Simulation summary

DFT-r2SCAN predicts that Hf6ZnAl (P4/mmm) has an absolute value of the nuclear quadrupole coupling constant of aluminum of 0.268 MHz and a position of the highest-frequency peak in the aluminum NQR spectrum of 0.080 MHz.

DFT-r2SCAN predicts that AuSn2 (Pnnm) has an occupation n_5d per Au atom of 9.5, a mean energy of the filled gold 5d states measured from the Fermi level of -5.37 eV, an occupation n_5s per Sn atom of 1.6, a mean energy of the filled tin 5s states measured from the Fermi level of -7.06 eV, an occupation n_5p per Sn atom of 2.5 and a mean energy of the filled tin 5p states measured from the Fermi level of -2.98 eV.

DFT-r2SCAN gives Ti6IrSn (Amm2) an occupation n_5p per Sn atom of 3.3 and a mean energy of the filled tin 5p states measured from the Fermi level of -3.16 eV.

r2SCAN+rVV10 gives SrIrGe (P4/nmm) an elastic modulus c11 of 157 GPa, an elastic modulus c12 of 46.7 GPa, an elastic modulus c13 of 21.3 GPa, an elastic modulus c33 of 18.7 GPa, an elastic modulus c44 of 28.9 GPa and an elastic modulus c66 of 78.1 GPa.

DFT-r2SCAN predicts that NaAlNb(PO4)3 (R3c) has a splitting of the top two valence bands of 0.09 eV.

DFT-r2SCAN predicts that CsZnH3 (P2_1/c) has a volume of 20.0 Å^3/atom.

r2SCAN+rVV10 predicts that Ge2AsS2 (C2/m) has an occupation n_4s per Ge atom of 1.7, a mean energy of the filled germanium 4s states measured from the Fermi level of -7.61 eV, an occupation n_4p per Ge atom of 2.1, an occupation n_4s per As atom of 1.7, a mean energy of the filled arsenic 4s states measured from the Fermi level of -11.25 eV and an occupation n_4p per As atom of 3.2.

r2SCAN+U gives MnGeF6 (Fm-3m) an occupation n_2p per F atom of 5.6 and an occupied F 2p band centre relative to the VBM of -4.22 eV.

DFT-r2SCAN predicts that Mg2IrSn2 (C2/m) (remark: elastically unstable) has an elastic modulus c44 of -2.1 GPa, an elastic modulus c55 of 33.1 GPa, an elastic modulus c66 of 28.9 GPa, an elastic modulus c15 of -3.3 GPa, an elastic modulus c25 of -2.1 GPa and an elastic modulus c35 of -7.7 GPa.

DFT-r2SCAN predicts that BaIr2P2 (I4/mmm) has a K0 of 110 GPa.

r2SCAN+U gives AgBiCuO4 (Imma) a net magnetization of 0.14 Bohr magnetons per atom.

DFT-r2SCAN gives YRhAs (Pnma) a C_abs/V of a small sphere in water (400–700 nm) of 13 μm²/μm³ and a C_abs/V of a small sphere in water (700–1350 nm) of 5.4 μm²/μm³.

r2SCAN+rVV10 gives C9H12O4 (P1) a formation enthalpy of -0.38 eV/atom.

DFT-HSE06 predicts that Ag2ZnAuF6 (P-1) has a calculated energy band gap of 2.22 eV.

DFT-r2SCAN gives Y2Ni3CuAs4 (P-4m2) a C_abs/V of a small sphere in water (400–700 nm) of 16 μm²/μm³ and a C_abs/V of a small sphere in water (700–1350 nm) of 6.7 μm²/μm³.

DFT-r2SCAN predicts that Ca4Au3In (Pmm2) has a real part of the dielectric function at 633 nm of -8.6 and an imaginary permittivity ε″ at 633 nm of 7.5.